First-principles data

non-crystalline (In2O3)0.527(HfO2)0.321(WO3)0.153 was studied in r2SCAN with HSE06's shift (remark: a learned potential made the glass), where its computed Tauc gap equals 3.39 eV and its refractive index at 633 nm equals 2.091.